Computed values

Zn2SnAs2Te in P3m1 by r2SCAN+rVV10 -> net magnetic moment 0.00 μB/atom
CaFeAl2 in Cmcm by r2SCAN -> net magnetic moment 0.53 μB/atom
NiHfO3 in R3c by r2SCAN+U -> net magnetic moment 0.00 μB/atom
Cu2RuTe3 in Pca21 by r2SCAN+rVV10 -> net magnetic moment 0.00 μB/atom